Calculated properties

| Crystal | Space group | Method | Formation energy [eV/atom] |
|---|---|---|---|
| Rh3As2Se4 | #61 | DFT-r2SCAN | -0.59 |